interstitial C at the coincidence interface of Si-terminated CoSi2(111) with β-Si3N4(0001) (one impurity atom per 0.49 nm², near-coincidence match of 4:1 surface cells, in-plane rotation 0°, misfit accommodated by straining Si$_3$N$_4$ -1.2% and -1.2%) was studied in r2SCAN (remark: not checked against measurements; an idealized interface, with no sites tried inside the Si3N4; it's nearly two separate defects in one place; depends on the coverage, as the cell is narrow; the fracture surfaces are metastable; holds only for this coverage, as the guest rebuilds the face; includes a transfer of charge that parted faces wouldn't have), where its free-surface segregation energy from its most stable form, which pushes one Co off its site into an interstice, in bulk CoSi2 (negative if bound) (solute on the Si3N4 fracture surface) equals -1.90 eV.